crystal & system & functional & remark & result \\
\hline
(2×2)-O/Ru(0001) (0.25 ML, hcp hollow) & surface Ru atom (bonded to 9 Ru, and to C of the adsorbate; 1.2 Å below the adsorbate-free surface's top heavy atom) beside the adsorbed product of the step Pt(MeCp)Me3 → Pt(MeCp)Me2* + Me*, adsorbed at an areal density of 0.99/nm² & PBEsol ΔSCF on r²SCAN+rVV10 geometries & its lab check passed, but had no case like this; the product may have lower forms & Ru 3d5/2 core-level binding energy (CLBE, Fermi-level reference, aligned to one measured peak) 279.65 eV; Ru 3d5/2 relative binding energy (substrate line set to zero) -0.35 eV \\
bare RuAl(110) & surface Ru atom (bonded to 6 Al and 4 Ru, and to F and Ta of the adsorbate; 0.1 Å above the adsorbate-free surface's top heavy atom; one of 2 alike) beside intact adsorbed TaF5, coverage 1.00 per nm² & RPBE ΔSCF on r²SCAN+rVV10 geometries & its lab check passed, but had no case like this; its calibration, in a metal, may not carry over & Ru 3d5/2 core-level binding energy (CLBE, Fermi-level reference, aligned to one measured peak) 278.87 eV \\